Calculated properties

Compound	Case	Functional	Remark	Result
adsorbate-free CoSi2(111) cut to expose an intact Si-Co-Si sandwich layer	N atom (bonded to N) of intact adsorbed N2, coverage 0.91 × 10¹⁴ cm⁻²	PBEsol ΔSCF on r2SCAN+rVV10 geometries	its lab check passed, but had no case like this	N 1s XPS peak position on a Fermi-referenced binding-energy scale calibrated with one measured line 398.80 eV
α-cristobalite SiO2(101) with 4.9 single silanols per nm²	N atom (in C12H34HfN4; bonded to H, 2 C and Hf; donating an H bond to O; N-C 1.48 to 1.49 Å, N-Hf 2.41 Å) of reacted Hf(NEtMe)4 (turned into C12H34HfN4 (with H2 from the slab, on O)), coverage 0.61 per nm²	r2SCAN ΔSCF on r2SCAN+rVV10 geometries	its lab check passed, but had no case like this; other products may be lower	N 1s core-level binding energy (CLBE, from the surface's pre-adsorption vacuum level, aligned to one measured peak) 405.72 eV
clean β-Si3N4(0001) surface	surface N atom (bonded to 2 Si, and to C of the adsorbate; 0.3 Å below the adsorbate-free surface's top heavy atom; one of 2 alike) beside reacted acetylacetone (enol) (split into C5H7O2 (on N and Si) and H (on N)), coverage 0.67 × 10¹⁴ cm⁻²	HSE06 ΔSCF on r2SCAN+rVV10 geometries	its lab check passed, but had no case like this; the surface is metastable, as it has a lower form; other products may be lower	N 1s core-level binding energy (CLBE, from the surface's pre-adsorption vacuum level, aligned to one measured peak) 402.93 eV; N 1s binding energy shift relative to the substrate peak 0.27 eV
fully oxygen-covered TiN(111), with the O adatoms extending the N sublattice and a third of them carrying H	N atom (in C7H18NSi, which has no bond to the surface; bonded to H, 2 C and Si; donating an H bond to O) of reacted trimethyl(pyrrolidino)silane (turned into C7H18NSi (with H from the slab, with no bond to the surface)), coverage 1.08 × 10¹⁴ cm⁻²	r2SCAN ΔSCF on r2SCAN+rVV10 geometries	its lab check passed, but had no case like this; an idealized termination; other products may be lower; the hole is probably overscreened in this small cell; a charge-transfer final state, so the main line may lie higher	N 1s XPS peak position on a Fermi-referenced binding-energy scale calibrated with one measured line 401.90 eV; N 1s binding energy shift relative to the substrate peak 4.68 eV; final-state (screening) contribution to the N 1s binding energy shift from the substrate line 2.22 eV
clean α-Al2O3(0001) slab	N atom (bonded to 2 H and N, and to Al of the surface) of intact adsorbed N2H4, coverage 0.73 × 10¹⁴ cm⁻²	PBEsol ΔSCF on r2SCAN+rVV10 geometries	-	N 1s core-level binding energy (CLBE, from the surface's pre-adsorption vacuum level, aligned to one measured peak) 407.19 eV
bare (10-10) face of AlN	surface N atom (bonded to 3 Al, and to Ru of the adsorbate; level with the adsorbate-free surface's top heavy atom; one of 2 alike) beside intact adsorbed RuCp2, coverage 1.08 × 10¹⁴ cm⁻²	r2SCAN ΔSCF on r2SCAN+rVV10 geometries	its lab check passed, but had no case like this; partly dissociated, with a bond stretched by over 18%	N 1s core-level binding energy (CLBE, from the surface's pre-adsorption vacuum level, aligned to one measured peak) 400.79 eV; N 1s binding energy shift relative to the substrate peak -0.32 eV; initial-state contribution to the substrate-referenced nitrogen 1s binding-energy shift 0.01 eV; final-state (screening) contribution to the N 1s binding energy shift from the substrate line -0.33 eV
fluorinated monoclinic HfO2(-111) surface (18.3 F/nm²)	N atom (bonded to 2 C, and to Hf of the surface) of intact adsorbed pyridine, coverage 0.76 × 10¹⁴ cm⁻²	r2SCAN ΔSCF on r2SCAN+rVV10 geometries	its lab check passed, but had no case like this; the surface is metastable, as it has a lower form; a bond of the surface opens	N 1s core-level binding energy (CLBE, from the surface's pre-adsorption vacuum level, aligned to one measured peak) 406.04 eV
a-HfO2/a-SiO2 capacitor with TiN(001) top and bottom electrodes and an extra 1.7 O atoms per nm²	N atom (bonded to 6 Ti at 2.09 to 2.13 Å; 3.0 Å from the defect's centre; 2.1 Å into the electrode from the electrode's outer plane against the amorphous HfO2) at O on N's site (4.2 Å into the electrode from the electrode's outer plane against the amorphous HfO2) in a stack	LAK ΔSCF on r2SCAN geometries	atoms' shifts narrowly missed their lab check; one small model of the interface	Fermi-level-referenced N 1s binding energy (calibrated with one measured line) 397.27 eV; N 1s XPS peak shift on the binding-energy scale, measured from the mean position inside the defect-free electrode 0.15 eV